First-principles data

NbW2Ge6 [C222, no. 21] was studied in PET-MAD-S 1.6 (machine-learned potential), where its bulk elastic modulus equals 159 GPa.
Within PBEsol, CuBiNb2O6 [Pmm2, no. 25] is found to have a volume per atom of 11.9 A^3/atom.